* fcc copper(111) on rhombohedral indium fluoride (0001): r²SCAN+rVV10 (remark: this method failed a lab check: work of separation) ideal work of separation (W_sep) 0.717 J m⁻²